Relaxed structures from a DFT study of the reaction Ti(NMe2)4 → Ti(NMe2)3* + NMe2* (dissociative adsorption) on bare Co(0001)

They can include metastable forms and reference structures, such as a clean host or a free molecule. Learned potentials proposed many of the starting structures, and made any amorphous part.

A slab (C8Co64H24N4Ti, net moment 114.8 μB), relaxed in r2SCAN+rVV10 with the first 32 atoms held:
101
Lattice="9.8533 0 0 -4.9267 8.5332 0 0 0 27.5" pbc="T T F"
Co 0 1.422 6
Co 2.463 1.422 6
Co 4.927 1.422 6
Co 7.39 1.422 6
Co -1.232 3.555 6
Co 1.232 3.555 6
Co 3.695 3.555 6
Co 6.158 3.555 6
Co -2.463 5.689 6
Co 0 5.689 6
Co 2.463 5.689 6
Co 4.927 5.689 6
Co -3.695 7.822 6
Co -1.232 7.822 6
Co 1.232 7.822 6
Co 3.695 7.822 6
Co 1.232 0.711 8.001
Co 3.695 0.711 8.001
Co 6.158 0.711 8.001
Co 8.622 0.711 8.001
Co 0 2.844 8.001
Co 2.463 2.844 8.001
Co 4.927 2.844 8.001
Co 7.39 2.844 8.001
Co -1.232 4.978 8.001
Co 1.232 4.978 8.001
Co 3.695 4.978 8.001
Co 6.158 4.978 8.001
Co -2.463 7.111 8.001
Co 0 7.111 8.001
Co 2.463 7.111 8.001
Co 4.927 7.111 8.001
Co 2.464 1.434 10.032
Co 4.935 1.417 10.046
Co 6.165 3.549 10.042
Co -1.236 3.568 10.038
Co 1.231 3.554 10.047
Co 0.001 5.689 10.044
Co 2.464 5.691 10.049
Co 4.916 5.683 10.032
Co 1.218 7.82 10.042
Co -0.025 1.411 10.075
Co 7.421 1.404 10.11
Co 3.695 3.556 10.067
Co -2.472 5.728 10.096
Co -3.683 7.814 10.062
Co -1.272 7.811 10.101
Co 3.69 7.85 10.079
Co 1.239 0.713 11.956
Co 3.687 0.724 11.964
Co 6.161 0.71 11.973
Co 2.456 2.835 11.979
Co 4.926 2.844 11.977
Co 7.39 2.847 11.969
Co 0.006 2.853 11.953
Co -1.236 4.982 11.958
Co 1.228 4.98 11.97
Co 3.701 4.992 11.98
Co 6.145 4.976 11.955
Co -0.008 7.112 11.96
Co 2.462 7.101 11.961
Co 4.921 7.11 11.958
Co 8.697 0.679 12.328
Co -2.525 7.135 12.329
N 8.53 0.774 14.304
H 1.555 2.595 14.339
N -2.439 7.073 14.311
H 6.416 0.596 14.407
H 4.567 5.241 14.369
H 3.71 0.267 14.497
H -0.539 2.739 14.477
H 6.644 5.101 14.484
H -0.329 7.259 14.461
H 2.374 7.586 14.489
H 7.552 2.635 14.579
H -1.452 5.222 14.626
Ti -4.348 8.191 14.566
C 7.326 0.101 14.795
C -1.246 7.757 14.821
C 8.494 2.129 14.855
C -2.403 5.722 14.876
C 1.841 2.318 15.358
H 2.937 2.403 15.419
H 3.155 5.446 15.407
C 4.253 5.533 15.374
N 1.407 0.978 15.683
N 4.674 6.88 15.69
H 7.267 0.15 15.892
H -1.217 7.727 15.919
H 8.555 2.106 15.955
H 1.409 3.059 16.049
H -2.491 5.756 15.974
H 4.668 4.806 16.09
C 1.825 0.638 17.031
C 4.22 7.241 17.02
H 3.159 6.987 17.146
H 2.884 0.886 17.176
H -3.223 8.107 17.235
H 4.329 8.309 17.209
H 1.252 1.202 17.783
H 4.779 6.694 17.795

A slab (C8Co64H24N4Ti, net moment 114.6 μB), relaxed in r2SCAN+rVV10 with the first 32 atoms held:
101
Lattice="9.8533 0 0 -4.9267 8.5332 0 0 0 27.5" pbc="T T F"
Co 0 1.422 6
Co 2.463 1.422 6
Co 4.927 1.422 6
Co 7.39 1.422 6
Co -1.232 3.555 6
Co 1.232 3.555 6
Co 3.695 3.555 6
Co 6.158 3.555 6
Co -2.463 5.689 6
Co 0 5.689 6
Co 2.463 5.689 6
Co 4.927 5.689 6
Co -3.695 7.822 6
Co -1.232 7.822 6
Co 1.232 7.822 6
Co 3.695 7.822 6
Co 1.232 0.711 8.001
Co 3.695 0.711 8.001
Co 6.158 0.711 8.001
Co 8.622 0.711 8.001
Co 0 2.844 8.001
Co 2.463 2.844 8.001
Co 4.927 2.844 8.001
Co 7.39 2.844 8.001
Co -1.232 4.978 8.001
Co 1.232 4.978 8.001
Co 3.695 4.978 8.001
Co 6.158 4.978 8.001
Co -2.463 7.111 8.001
Co 0 7.111 8.001
Co 2.463 7.111 8.001
Co 4.927 7.111 8.001
Co -0.004 1.425 10.058
Co 2.46 1.424 10.057
Co 4.922 1.426 10.063
Co 7.385 1.424 10.056
Co -1.236 3.56 10.065
Co 1.227 3.557 10.057
Co 3.692 3.558 10.062
Co 6.153 3.557 10.06
Co -2.464 5.687 10.067
Co -0.007 5.693 10.074
Co 2.461 5.689 10.057
Co 4.924 5.695 10.071
Co -3.703 7.821 10.065
Co -1.233 7.822 10.066
Co 1.223 7.823 10.064
Co 3.695 7.823 10.067
Co 1.231 0.717 11.978
Co 3.689 0.716 11.982
Co 6.156 0.719 11.985
Co 8.613 0.723 11.977
Co 0 2.838 11.981
Co 2.459 2.846 11.983
Co 4.923 2.843 11.99
Co 7.383 2.842 11.981
Co -1.233 4.97 12.007
Co 1.237 4.974 11.975
Co 3.692 4.971 11.99
Co 6.154 4.974 11.981
Co -2.471 7.112 11.979
Co -0.001 7.115 12.012
Co 2.458 7.117 11.972
Co 4.916 7.116 12.018
H -1.048 4.835 14.143
H 4.461 7.024 14.063
H 0.176 7.035 14.176
H 2.472 0.174 14.613
H 5.091 4.683 14.715
C 4.595 7.316 15.145
H 1.664 1.625 15.216
H 4.917 8.359 15.157
H 3.437 1.498 15.271
C -1.056 4.905 15.262
C 0.096 6.986 15.295
C 2.5 0.934 15.411
H -1.94 4.355 15.597
H -0.155 4.369 15.596
H 1.022 6.491 15.626
H 3.579 7.249 15.567
N -1.073 6.268 15.698
H 0.086 8.014 15.659
C 5.087 5.073 15.752
N 5.52 6.451 15.8
H 4.058 4.964 16.129
H 5.736 4.433 16.356
Ti -2.637 6.969 16.589
N 2.417 0.317 16.717
H 1.623 1.976 17.744
C 2.452 1.256 17.808
H 3.386 1.836 17.805
H -0.604 5.577 18.346
N -2.589 6.236 18.347
H 5.249 6.738 18.655
H 2.379 0.728 18.759
C -1.476 5.585 19.001
C 6.082 6.267 19.182
H -1.719 4.545 19.269
H 5.768 5.253 19.473
H -1.202 6.102 19.932
H -3.593 6.831 20.109

A slab (C8Co64H24N4Ti, net moment 114.5 μB), relaxed in r2SCAN+rVV10 with the first 32 atoms held:
101
Lattice="9.8533 0 0 -4.9267 8.5332 0 0 0 27.5" pbc="T T F"
Co 0 1.422 6
Co 2.463 1.422 6
Co 4.927 1.422 6
Co 7.39 1.422 6
Co -1.232 3.556 6
Co 1.232 3.556 6
Co 3.695 3.556 6
Co 6.158 3.556 6
Co -2.463 5.689 6
Co 0 5.689 6
Co 2.463 5.689 6
Co 4.927 5.689 6
Co -3.695 7.822 6
Co -1.232 7.822 6
Co 1.232 7.822 6
Co 3.695 7.822 6
Co 1.232 0.711 8.001
Co 3.695 0.711 8.001
Co 6.158 0.711 8.001
Co 8.622 0.711 8.001
Co 0 2.844 8.001
Co 2.463 2.844 8.001
Co 4.927 2.844 8.001
Co 7.39 2.844 8.001
Co -1.232 4.978 8.001
Co 1.232 4.978 8.001
Co 3.695 4.978 8.001
Co 6.158 4.978 8.001
Co -2.463 7.111 8.001
Co 0 7.111 8.001
Co 2.463 7.111 8.001
Co 4.927 7.111 8.001
Co 4.916 1.419 10.036
Co 7.393 1.42 10.034
Co -1.241 3.554 10.027
Co 1.227 3.56 10.041
Co 3.696 3.553 10.028
Co 6.153 3.567 10.033
Co -0.001 5.689 10.038
Co 2.456 5.688 10.038
Co 1.228 7.832 10.028
Co 0.028 1.405 10.083
Co 2.429 1.408 10.084
Co -2.466 5.726 10.082
Co 4.921 5.728 10.084
Co -1.266 7.809 10.082
Co 3.719 7.807 10.078
Co -3.699 7.823 10.275
Co 3.683 0.709 11.939
Co 8.624 0.702 11.934
Co 4.935 2.836 11.948
Co 7.37 2.839 11.945
Co -0.02 2.867 11.94
Co 2.47 2.872 11.946
Co -1.215 4.956 11.943
Co 3.677 4.953 11.941
Co 6.158 4.989 11.934
Co 0.027 7.115 11.937
Co 2.43 7.107 11.944
Co 6.158 0.724 11.955
Co 1.229 4.982 11.957
Co 1.229 0.788 12.302
Co -2.389 7.072 12.282
Co 4.845 7.07 12.285
H -0.105 2.953 14.225
H 2.176 3.162 14.295
H 3.638 4.856 14.279
H -0.815 5.078 14.254
N -1.956 6.844 14.327
N 4.453 6.804 14.323
N 1.202 1.299 14.372
H 8.936 1.414 14.499
H 3.272 1.791 14.45
H -2.547 4.802 14.471
H 5.383 4.896 14.504
H 0.118 7.233 14.471
H 3.033 8.381 14.478
H 4.038 0.131 14.574
H 2.364 6.763 14.589
Ti -3.689 7.836 14.59
C -1.726 5.463 14.749
C -0.031 1.988 14.759
C 2.306 2.174 14.772
C 4.459 5.409 14.77
C 3.225 7.387 14.876
C -0.834 7.619 14.868
H -0.053 2.214 15.834
H -1.552 5.4 15.832
H 2.327 2.336 15.858
H 4.294 5.34 15.854
H 3.277 7.431 15.974
H -0.813 7.551 15.966
H 6.31 5.728 16.604
N -3.671 7.841 16.562
H 1.147 1.35 17.068
C -3.581 6.583 17.277
C 1.207 0.372 17.535
H 5.41 6.439 17.947
H -2.679 6.545 17.911
H 0.336 0.268 18.202
H 2.1 0.365 18.181

A slab (C8Co64H24N4Ti, net moment 114.5 μB), relaxed in r2SCAN+rVV10 with the first 32 atoms held:
101
Lattice="9.8533 0 0 -4.9267 8.5332 0 0 0 27.5" pbc="T T F"
Co 0 1.422 6
Co 2.463 1.422 6
Co 4.927 1.422 6
Co 7.39 1.422 6
Co -1.232 3.555 6
Co 1.232 3.555 6
Co 3.695 3.555 6
Co 6.158 3.555 6
Co -2.463 5.689 6
Co 0 5.689 6
Co 2.463 5.689 6
Co 4.927 5.689 6
Co -3.695 7.822 6
Co -1.232 7.822 6
Co 1.232 7.822 6
Co 3.695 7.822 6
Co 1.232 0.711 8.001
Co 3.695 0.711 8.001
Co 6.158 0.711 8.001
Co 8.622 0.711 8.001
Co 0 2.844 8.001
Co 2.463 2.844 8.001
Co 4.927 2.844 8.001
Co 7.39 2.844 8.001
Co -1.232 4.978 8.001
Co 1.232 4.978 8.001
Co 3.695 4.978 8.001
Co 6.158 4.978 8.001
Co -2.463 7.111 8.001
Co 0 7.111 8.001
Co 2.463 7.111 8.001
Co 4.927 7.111 8.001
Co -0.01 1.425 10.047
Co 7.379 1.42 10.045
Co -1.242 3.571 10.046
Co 1.219 3.555 10.034
Co 3.689 3.558 10.036
Co -0.024 5.697 10.046
Co 2.46 5.693 10.045
Co 3.699 7.821 10.043
Co 2.476 1.416 10.051
Co 4.918 1.409 10.055
Co 6.163 3.588 10.085
Co -2.501 5.7 10.139
Co 4.943 5.676 10.099
Co -3.679 7.818 10.074
Co -1.254 7.819 10.118
Co 1.225 7.827 10.056
Co 1.192 0.746 11.937
Co 2.457 2.849 11.924
Co 4.926 2.813 11.943
Co 1.223 4.968 11.947
Co 6.173 0.733 11.982
Co 8.611 0.712 11.982
Co 7.412 2.821 11.988
Co -0.018 2.857 11.972
Co -1.27 4.984 11.991
Co 3.673 4.972 11.96
Co 0.054 7.082 11.969
Co 2.483 7.113 11.965
Co 4.927 7.112 11.965
Co 3.682 0.721 12.085
Co -2.479 7.162 12.196
Co 6.125 4.951 12.282
N -1.744 8.261 13.745
H -0.043 6.976 13.985
H 0.686 3.913 14.142
H 1.425 0.863 14.159
Ti 7.276 3.35 14.337
H 3.687 4.827 14.32
H 4.353 3.181 14.411
N 5.811 4.725 14.412
C -0.626 7.74 14.533
H 8.533 1 14.601
C 2.339 0.507 14.655
H 5.27 6.742 14.736
H 4.989 0.006 14.831
C 4.489 4.208 14.765
H -2.855 6.381 14.885
H 2.873 1.389 15.038
C 6.002 6.002 15.093
C 0.365 4.144 15.165
N -1.07 4.088 15.281
H 2.49 8.353 15.271
C 7.833 0.827 15.431
H 0.755 5.143 15.42
H -0.987 7.224 15.438
N 6.797 1.843 15.46
H -2.896 8.437 15.522
H 0.851 3.42 15.841
H 4.342 4.232 15.855
H 5.866 5.893 16.18
H 8.416 0.817 16.366
C 6.01 1.758 16.665
H 5.228 2.518 16.681
C -1.462 4.331 16.661
H 5.519 0.778 16.759
H 7.31 4.241 16.796
H -1.18 5.347 16.978
H -0.98 3.62 17.348
H 6.631 1.887 17.567

A slab (C8Co64H24N4Ti, net moment 114.5 μB), relaxed in r2SCAN+rVV10 with the first 32 atoms held:
101
Lattice="9.8533 0 0 -4.9267 8.5332 0 0 0 27.5" pbc="T T F"
Co 0 1.422 6
Co 2.463 1.422 6
Co 4.927 1.422 6
Co 7.39 1.422 6
Co -1.232 3.555 6
Co 1.232 3.555 6
Co 3.695 3.555 6
Co 6.158 3.555 6
Co -2.463 5.689 6
Co 0 5.689 6
Co 2.463 5.689 6
Co 4.927 5.689 6
Co -3.695 7.822 6
Co -1.232 7.822 6
Co 1.232 7.822 6
Co 3.695 7.822 6
Co 1.232 0.711 8.001
Co 3.695 0.711 8.001
Co 6.158 0.711 8.001
Co 8.622 0.711 8.001
Co 0 2.844 8.001
Co 2.463 2.844 8.001
Co 4.927 2.844 8.001
Co 7.39 2.844 8.001
Co -1.232 4.978 8.001
Co 1.232 4.978 8.001
Co 3.695 4.978 8.001
Co 6.158 4.978 8.001
Co -2.463 7.111 8.001
Co 0 7.111 8.001
Co 2.463 7.111 8.001
Co 4.927 7.111 8.001
Co -0.009 5.693 10.047
Co 1.229 7.831 10.047
Co 3.699 7.826 10.045
Co -0.005 1.427 10.059
Co 2.475 1.42 10.063
Co 4.913 1.414 10.073
Co 7.383 1.424 10.054
Co -1.238 3.562 10.062
Co 1.216 3.55 10.056
Co 3.692 3.558 10.054
Co 6.152 3.564 10.054
Co -2.471 5.707 10.093
Co 2.461 5.688 10.056
Co 4.926 5.686 10.061
Co -3.679 7.813 10.078
Co -1.25 7.825 10.12
Co 1.193 0.736 11.944
Co 6.168 0.732 11.99
Co 8.605 0.706 11.981
Co -0.034 2.847 12.019
Co 4.934 2.831 11.979
Co 7.377 2.841 11.993
Co 2.459 2.863 11.956
Co -1.242 4.973 11.98
Co 1.237 4.966 11.97
Co 3.702 4.972 11.984
Co 6.181 4.966 12.022
Co 0.059 7.09 11.957
Co 2.48 7.105 11.961
Co 4.927 7.092 11.961
Co 3.666 0.726 12.104
Co -2.467 7.137 12.186
N -1.822 8.254 13.735
H 1.265 0.777 14.062
H 0.021 7.217 14.079
H 8.725 0.083 14.36
H -1.017 5.171 14.415
Ti 7.461 2.711 14.546
C 2.12 0.355 14.612
H 4.684 2.504 14.63
H 4.157 4.188 14.638
H 0.682 4.711 14.605
C -0.717 7.848 14.601
H 2.506 7.561 14.929
H 4.751 0.188 14.979
C -0.315 4.646 15.076
H 2.579 1.181 15.173
C 4.767 3.448 15.184
C 3.121 8.434 15.205
N -0.724 3.28 15.28
N 6.145 3.874 15.293
H -3.211 8.163 15.334
H 5.706 5.924 15.407
N 7.24 1.064 15.497
H -1.089 7.269 15.458
H 1.186 2.726 15.947
C 6.246 5.145 15.968
H -0.272 5.195 16.031
H -2.569 5.456 16.069
H 3.738 8.146 16.072
C 0.133 2.625 16.24
H 4.314 3.303 16.179
H -0.104 1.565 16.32
C 6.555 0.912 16.764
H 1.037 8.519 16.796
H 5.891 1.755 16.952
H 5.804 5.094 16.974
H 0.029 3.079 17.237
H 7.28 0.857 17.59

A slab (C8Co64H24N4Ti, net moment 114.5 μB), relaxed in r2SCAN+rVV10 with the first 32 atoms held:
101
Lattice="9.8533 0 0 -4.9267 8.5332 0 0 0 27.5" pbc="T T F"
Co 0 1.422 6
Co 2.463 1.422 6
Co 4.927 1.422 6
Co 7.39 1.422 6
Co -1.232 3.556 6
Co 1.232 3.556 6
Co 3.695 3.556 6
Co 6.158 3.556 6
Co -2.463 5.689 6
Co 0 5.689 6
Co 2.463 5.689 6
Co 4.927 5.689 6
Co -3.695 7.822 6
Co -1.232 7.822 6
Co 1.232 7.822 6
Co 3.695 7.822 6
Co 1.232 0.711 8.001
Co 3.695 0.711 8.001
Co 6.158 0.711 8.001
Co 8.622 0.711 8.001
Co 0 2.844 8.001
Co 2.463 2.844 8.001
Co 4.927 2.844 8.001
Co 7.39 2.844 8.001
Co -1.232 4.978 8.001
Co 1.232 4.978 8.001
Co 3.695 4.978 8.001
Co 6.158 4.978 8.001
Co -2.463 7.111 8.001
Co 0 7.111 8.001
Co 2.463 7.111 8.001
Co 4.927 7.111 8.001
Co 2.45 1.427 10.038
Co 4.931 1.424 10.029
Co -1.234 3.565 10.049
Co 1.221 3.555 10.043
Co 6.165 3.557 10.037
Co 2.461 5.684 10.041
Co 4.919 5.689 10.041
Co -0.035 1.412 10.099
Co 7.415 1.408 10.087
Co 3.69 3.555 10.054
Co -2.463 5.714 10.072
Co -0.007 5.709 10.08
Co -3.678 7.815 10.064
Co -1.232 7.817 10.112
Co 1.207 7.811 10.061
Co 3.69 7.848 10.092
Co 6.166 0.714 11.943
Co 3.693 0.793 11.944
Co 4.94 2.867 11.945
Co 6.16 4.979 11.949
Co 1.219 0.731 11.96
Co 7.392 2.831 11.983
Co -0.009 2.856 12.026
Co 2.429 2.869 11.971
Co -1.237 4.932 11.968
Co 1.217 4.97 11.973
Co 3.688 4.98 11.97
Co 2.427 7.089 11.953
Co 4.953 7.094 11.956
Co -2.449 7.123 12.121
Co -0.014 7.103 12.134
Co 8.622 0.644 12.282
N -1.232 7.308 13.723
H 3.859 0.921 13.913
H -1.372 5.237 14.204
N 8.685 0.309 14.35
H 6.243 2.667 14.285
Ti -0.588 2.249 14.389
H 2.3 3.665 14.415
H 4.542 6.869 14.36
C 3.717 0.002 14.514
H -4.097 8.155 14.497
H 6.609 0.602 14.59
C -1.303 6.215 14.688
H 2.196 7.445 14.653
C 4.75 7.86 14.8
C 2.472 8.472 14.94
H 2.782 0.136 15.073
H 6.149 4.198 15.148
C 6.501 3.157 15.23
H -0.38 8.521 15.237
H -0.415 6.205 15.34
H -2.193 6.328 15.327
C 2.211 3.167 15.385
N 0.983 2.412 15.461
H 3.094 2.525 15.522
N 7.924 3.099 15.489
H 4.722 7.744 15.893
H 5.929 2.672 16.038
H 2.517 8.524 16.039
H 2.245 3.94 16.169
C 0.863 1.722 16.732
H 1.619 0.932 16.838
H -0.124 1.26 16.842
C -1.651 3.724 16.771
H -2.147 4.701 16.842
H -0.584 3.878 16.913
H 0.991 2.417 17.575
H 7.819 3.114 17.603
